DFT results

InAlN2 [Pmc21] / r2SCAN / thermal expansion contribution to the band gap temperature coefficient at 300 K -0.04 meV/K / band gap shift due to zero-point lattice expansion -32 meV / implicit (lattice dilation) shift of E_g at 300 K from its static-lattice value -35 meV
Zn2MgTe3 [Cc, #9] / r2SCAN / phonon-induced slope of E_g(T) at 300 K without thermal expansion -0.44 meV/K / band gap ZPR at fixed lattice parameters -58 meV / fixed-lattice el-ph ΔE_g(300 K) including ZPR -164 meV
BaCu2Se2 [Pnma] / r2SCAN / phonon-induced slope of E_g(T) at 300 K without thermal expansion 0.01 meV/K / band gap ZPR at fixed lattice parameters -35 meV / fixed-lattice el-ph ΔE_g(300 K) including ZPR -26 meV
ilmenite-type MgGeO3 [R-3] / r2SCAN / phonon-induced slope of E_g(T) at 300 K without thermal expansion -0.73 meV/K / band gap ZPR at fixed lattice parameters -603 meV / fixed-lattice el-ph ΔE_g(300 K) including ZPR -701 meV
CdCuAgSiSe4 [I-4, #82] / r2SCAN / slope of E_g(T) at T = 300 K -0.13 meV/K / zero-point renormalization of the band gap -54 meV / band-gap renormalisation ΔE_g at T = 300 K -68 meV / temperature-induced bandgap shift from 0 K to 300 K -14 meV / average electronic permittivity ε_el 8.10
CaIn2O4 [Fd-3m] / r2SCAN / slope of E_g(T) at T = 300 K -0.66 meV/K / zero-point renormalization of the band gap -396 meV / band-gap renormalisation ΔE_g at T = 300 K -497 meV / temperature-induced bandgap shift from 0 K to 300 K -101 meV / average electronic permittivity ε_el 3.70
ordered In0.75Al0.25N [Cm, #8] / r2SCAN / thermal expansion contribution to the band gap temperature coefficient at 300 K -0.03 meV/K / band gap shift due to zero-point lattice expansion -22 meV / implicit (lattice dilation) shift of E_g at 300 K from its static-lattice value -25 meV
high-pressure clinoenstatite (MgSiO3) [C2/c] / r2SCAN / thermal expansion contribution to the band gap temperature coefficient at 300 K -0.14 meV/K / band gap shift due to zero-point lattice expansion -61 meV / implicit (lattice dilation) shift of E_g at 300 K from its static-lattice value -82 meV
ScCuBaS3 [Cmcm, #63] / r2SCAN / slope of E_g(T) at T = 300 K -0.22 meV/K / zero-point renormalization of the band gap -108 meV / band-gap renormalisation ΔE_g at T = 300 K -146 meV / temperature-induced bandgap shift from 0 K to 300 K -38 meV / average electronic permittivity ε_el 6.90
GaY3O6 [Cmc2_1, #36] / r2SCAN / thermal expansion contribution to the band gap temperature coefficient at 300 K -0.12 meV/K / band gap shift due to zero-point lattice expansion -25 meV / implicit (lattice dilation) shift of E_g at 300 K from its static-lattice value -46 meV
ordered Ga0.2Al0.8P [Imm2, #44] / r2SCAN / thermal expansion contribution to the band gap temperature coefficient at 300 K 0.01 meV/K / band gap shift due to zero-point lattice expansion 9 meV / implicit (lattice dilation) shift of E_g at 300 K from its static-lattice value 9 meV
HgCd3S4 [P-43m] / r2SCAN / phonon-induced slope of E_g(T) at 300 K without thermal expansion -0.20 meV/K / band gap ZPR at fixed lattice parameters -74 meV / fixed-lattice el-ph ΔE_g(300 K) including ZPR -110 meV
AgYTe2 [P-42_1m, #113] / r2SCAN / phonon-induced slope of E_g(T) at 300 K without thermal expansion -0.30 meV/K / band gap ZPR at fixed lattice parameters -38 meV / fixed-lattice el-ph ΔE_g(300 K) including ZPR -110 meV
delta-strontium metasilicate / r2SCAN / phonon-induced slope of E_g(T) at 300 K without thermal expansion -1.23 meV/K / band gap ZPR at fixed lattice parameters -661 meV / fixed-lattice el-ph ΔE_g(300 K) including ZPR -888 meV
AgAlTe2 [I-42d] / r2SCAN / thermal expansion contribution to the band gap temperature coefficient at 300 K -0.09 meV/K / band gap shift due to zero-point lattice expansion -18 meV / implicit (lattice dilation) shift of E_g at 300 K from its static-lattice value -33 meV
YScO3 [Pnma] / r2SCAN / phonon-induced slope of E_g(T) at 300 K without thermal expansion -0.68 meV/K / band gap ZPR at fixed lattice parameters -574 meV / fixed-lattice el-ph ΔE_g(300 K) including ZPR -678 meV
Zr2N2S [P6_3/mmc, #194] / r2SCAN / thermal expansion contribution to the band gap temperature coefficient at 300 K -0.01 meV/K / band gap shift due to zero-point lattice expansion -2 meV / implicit (lattice dilation) shift of E_g at 300 K from its static-lattice value -3 meV
AlSiP [R3m, #160] / r2SCAN / phonon-induced slope of E_g(T) at 300 K without thermal expansion -0.31 meV/K / band gap ZPR at fixed lattice parameters -92 meV / fixed-lattice el-ph ΔE_g(300 K) including ZPR -149 meV
Mg3ZnSe4 [P-43m] / r2SCAN / phonon-induced slope of E_g(T) at 300 K without thermal expansion -0.69 meV/K / band gap ZPR at fixed lattice parameters -130 meV / fixed-lattice el-ph ΔE_g(300 K) including ZPR -276 meV
ordered CdGeAs0.5P1.5 [C2, #5] / r2SCAN / slope of E_g(T) at T = 300 K -0.29 meV/K / zero-point renormalization of the band gap -67 meV / band-gap renormalisation ΔE_g at T = 300 K -118 meV / temperature-induced bandgap shift from 0 K to 300 K -51 meV / average electronic permittivity ε_el 11.50
6H-carborundum [P6_3mc, #186] / r2SCAN / phonon-induced slope of E_g(T) at 300 K without thermal expansion -0.20 meV/K / band gap ZPR at fixed lattice parameters -207 meV / fixed-lattice el-ph ΔE_g(300 K) including ZPR -235 meV
InMgF5 [C2/c, #15] / r2SCAN / phonon-induced slope of E_g(T) at 300 K without thermal expansion -1.99 meV/K / band gap ZPR at fixed lattice parameters -838 meV / fixed-lattice el-ph ΔE_g(300 K) including ZPR -1193 meV
V2YLaO8 [I-4m2, #119] / r2SCAN / phonon-induced slope of E_g(T) at 300 K without thermal expansion -0.55 meV/K / band gap ZPR at fixed lattice parameters -441 meV / fixed-lattice el-ph ΔE_g(300 K) including ZPR -531 meV
kesterite AZTS / r2SCAN / slope of E_g(T) at T = 300 K -0.14 meV/K / zero-point renormalization of the band gap -76 meV / band-gap renormalisation ΔE_g at T = 300 K -85 meV / temperature-induced bandgap shift from 0 K to 300 K -9 meV / average electronic permittivity ε_el 6.80